GeSi2N4 in P2_1/m, (0 1 0) surface, slab thickness = 5.9 Å by PET-OMat-S+D3(BJ) (machine-learned potential) → surface formation energy 2.68 J/m^2
Rh, (311) film, about 11 Å thick, with Co for the outermost Rh by RPBE → spin polarization near EF -15.54 %, highest spin magnetic moment among all atomic sites 2.010 μ_B
NbTiGeSi3 in C2, (1 0 0) surface, slab thickness = 6.3 Å by PBEsol → N(E) within ~0.2 eV of EF 0.601 states/eV per atom
NbTa2N3 in P-62m, Bi-on-Nb substitution, site fraction 1/6 by r2SCAN → N(E) within ~0.4 eV of EF 0.137 states/eV per atom